Simulation summary

We ran harmonic transition-state theory on RPBE//rev-vdW-DF2 on CH3CO(a) → CH3(a) + CO(a) on the iridium (211) surface and found that its log10 of the forward rate constant in s⁻¹ (200 °C) is 4.0, its log10 of the forward rate constant in s⁻¹ (300 °C) is 5.7, its log10 of the forward rate constant in s⁻¹ (400 °C) is 6.8 and its log10 of the backward rate constant in s⁻¹ (300 °C, per site at unit coverages) is -3.2.
We ran harmonic transition-state theory on r2SCAN+rVV10//rev-vdW-DF2 on H2 dissociation (H2* → 2 H*) on Ru(0001) with 9.8 preadsorbed CO per nm² (1.02 nm² of surface per periodic cell) (remark: the same calculation in rev-vdW-DF2 missed its lab check on clean surfaces' barriers) and found that its log10 of the forward rate constant in s⁻¹ (200 °C) is 13.0, its log10 of the forward rate constant in s⁻¹ (300 °C) is 13.1, its log10 of the forward rate constant in s⁻¹ (400 °C) is 13.1, its log10 of the backward rate constant in s⁻¹ (300 °C, per site at unit coverages) is 7.3 and its log10 of the reaction probability per collision from the gas (300 °C, if the layer doesn't block it) is 0.0.
We ran harmonic transition-state theory on rev-vdW-DF2 on the reaction CH* → C* + H* on Si-terminated C49-TiSi2(021) (axes a < c < b) (remark: this method missed its lab check on barriers) and found that its log10 of the forward rate constant in s⁻¹ (200 °C) is -1.5, its log10 of the forward rate constant in s⁻¹ (300 °C) is 1.1, its log10 of the forward rate constant in s⁻¹ (400 °C) is 2.9 and its log10 of the backward rate constant in s⁻¹ (300 °C, per site at unit coverages) is 2.0.
We ran harmonic transition-state theory on optB88-vdW//rev-vdW-DF2 on CH3Cl* → CH3* + Cl* on Rh(211) (remark: the same calculation in rev-vdW-DF2 missed its lab check on barriers) and found that its log10 of the forward rate constant in s⁻¹ (200 °C) is 8.1, its log10 of the forward rate constant in s⁻¹ (300 °C) is 8.9, its log10 of the forward rate constant in s⁻¹ (400 °C) is 9.5, its log10 of the backward rate constant in s⁻¹ (300 °C, per site at unit coverages) is -4.5 and its log10 of the reaction probability per collision from the gas (300 °C) is 0.0.
We ran harmonic transition-state theory on r2SCAN+rVV10//rev-vdW-DF2 on the reaction RhCl(CO)2* + H* → Rh(CO)2* + HCl* on Al/Rh-terminated RhAl(110) (remark: the same calculation in rev-vdW-DF2 missed its lab check on barriers; only an estimate, as no saddle converged) and found that its log10 of the forward rate constant in s⁻¹ (200 °C, per site at unit coverages) is -6.6, its log10 of the forward rate constant in s⁻¹ (300 °C, per site at unit coverages) is -3.0, its log10 of the forward rate constant in s⁻¹ (400 °C, per site at unit coverages) is -0.4 and its log10 of the backward rate constant in s⁻¹ (300 °C, per site at unit coverages) is 3.9.
We ran harmonic transition-state theory on r2SCAN+rVV10//rev-vdW-DF2 on the reaction Al(CH3)(Cp)* → Al(Cp)* + CH3* on Al-terminated γ-TiAl(110) (remark: the same calculation in rev-vdW-DF2 missed its lab check on barriers; the slab's lower magnetic state isn't used) and found that its log10 of the forward rate constant in s⁻¹ (200 °C) is 11.7, its log10 of the forward rate constant in s⁻¹ (300 °C) is 11.8, its log10 of the forward rate constant in s⁻¹ (400 °C) is 11.9 and its log10 of the backward rate constant in s⁻¹ (300 °C, per site at unit coverages) is 10.8.
We ran harmonic transition-state theory on rev-vdW-DF2 on the reaction NiO(CH2CHCH2)* → Ni(CH2CHCH2)* + O* on Ni(111) (remark: this method missed its lab check on barriers; the saddle has no imaginary mode on a rigid slab) and found that its log10 of the forward rate constant in s⁻¹ (200 °C) is 8.6, its log10 of the forward rate constant in s⁻¹ (300 °C) is 9.4, its log10 of the forward rate constant in s⁻¹ (400 °C) is 9.9 and its log10 of the backward rate constant in s⁻¹ (300 °C, per site at unit coverages) is 10.6.
We ran harmonic transition-state theory on rev-vdW-DF2 on the elementary step CHNH* → CNH* + H* on Si-terminated MoSi2(10-11) (hexagonal phase) (remark: this method missed its lab check on barriers) and found that its log10 of the forward rate constant in s⁻¹ (200 °C) is -0.6, its log10 of the forward rate constant in s⁻¹ (300 °C) is 1.9, its log10 of the forward rate constant in s⁻¹ (400 °C) is 3.6 and its log10 of the backward rate constant in s⁻¹ (300 °C, per site at unit coverages) is 4.5.
When the dissociation of adsorbed MoCl2 into adsorbed MoCl and Cl on Mo/N-terminated β-Mo2N(001) is calculated with harmonic transition-state theory on rev-vdW-DF2 (remark: this method missed its lab check on barriers), the log10 of the forward rate constant in s⁻¹ (200 °C) is 6.4, the log10 of the forward rate constant in s⁻¹ (300 °C) is 7.5, the log10 of the forward rate constant in s⁻¹ (400 °C) is 8.4 and the log10 of the backward rate constant in s⁻¹ (300 °C, per site at unit coverages) is 9.1.
When the reaction cyclo[CH2CH2CH2CH2CH]* → cyclo[CH2CH2CH2CHCH]* + H* on Si-terminated TaSi2(10-12) is calculated with harmonic transition-state theory on r2SCAN+rVV10//rev-vdW-DF2 (remark: the same calculation in rev-vdW-DF2 missed its lab check on barriers), the log10 of the forward rate constant in s⁻¹ (200 °C) is 2.6, the log10 of the forward rate constant in s⁻¹ (300 °C) is 4.4, the log10 of the forward rate constant in s⁻¹ (400 °C) is 5.6 and the log10 of the backward rate constant in s⁻¹ (300 °C, per site at unit coverages) is 5.2.
When CHNH2* dissociation to CNH2* + H* on the Al3Sc(111) surface exposing both Al and Sc is calculated with harmonic transition-state theory on RPBE//rev-vdW-DF2, the log10 of the forward rate constant in s⁻¹ (200 °C) is 1.8, the log10 of the forward rate constant in s⁻¹ (300 °C) is 3.9, the log10 of the forward rate constant in s⁻¹ (400 °C) is 5.4 and the log10 of the backward rate constant in s⁻¹ (300 °C, per site at unit coverages) is 7.8.
When the reaction Al(CH3)2Cl2* + Ir(CO)3* → Ir(CH3)(CO)3* + Al(CH3)Cl2* on Al/Ir-terminated IrAl(110) is calculated with harmonic transition-state theory on RPBE//rev-vdW-DF2 (remark: further bonds break past the saddle), the log10 of the forward rate constant in s⁻¹ (200 °C, per site at unit coverages) is 1.9, the log10 of the forward rate constant in s⁻¹ (300 °C, per site at unit coverages) is 3.9, the log10 of the forward rate constant in s⁻¹ (400 °C, per site at unit coverages) is 5.4 and the log10 of the backward rate constant in s⁻¹ (300 °C, per site at unit coverages) is -4.0.
When the TiSi(210) surface reaction SiH2N(CH3)2* → SiHN(CH3)2* + H* (Si-terminated slab, cell edges b < c < a) is calculated with harmonic transition-state theory on RPBE//rev-vdW-DF2, the log10 of the forward rate constant in s⁻¹ (200 °C) is 10.5, the log10 of the forward rate constant in s⁻¹ (300 °C) is 11.0, the log10 of the forward rate constant in s⁻¹ (400 °C) is 11.3 and the log10 of the backward rate constant in s⁻¹ (300 °C, per site at unit coverages) is 11.7.
We ran harmonic transition-state theory on r2SCAN+rVV10//rev-vdW-DF2 on Ti(C6H6)(NH2)* → Ti(C6H6)* + NH2* on N/Ti-terminated TiN(100) (remark: the same calculation in rev-vdW-DF2 missed its lab check on barriers) and found that its log10 of the forward rate constant in s⁻¹ (200 °C) is -2.6, its log10 of the forward rate constant in s⁻¹ (300 °C) is 0.1, its log10 of the forward rate constant in s⁻¹ (400 °C) is 2.0 and its log10 of the backward rate constant in s⁻¹ (300 °C, per site at unit coverages) is 11.4.
When the reaction Al(CH3CH(CH2)CH3)(N(CH3)2)* → Al(N(CH3)2)* + CH3CH(CH2)CH3* on Al-terminated Al3Ti(110) is calculated with harmonic transition-state theory on r2SCAN+rVV10//rev-vdW-DF2 (remark: the same calculation in rev-vdW-DF2 missed its lab check on barriers), the log10 of the forward rate constant in s⁻¹ (200 °C) is 2.2, the log10 of the forward rate constant in s⁻¹ (300 °C) is 4.2 and the log10 of the forward rate constant in s⁻¹ (400 °C) is 5.6.
We ran harmonic transition-state theory on r2SCAN+rVV10//rev-vdW-DF2 on BH2* → BH* + H* on Mo(321) (remark: the same calculation in rev-vdW-DF2 missed its lab check on barriers) and found that its log10 of the forward rate constant in s⁻¹ (200 °C) is 10.2, its log10 of the forward rate constant in s⁻¹ (300 °C) is 10.8, its log10 of the forward rate constant in s⁻¹ (400 °C) is 11.1 and its log10 of the backward rate constant in s⁻¹ (300 °C, per site at unit coverages) is 8.6.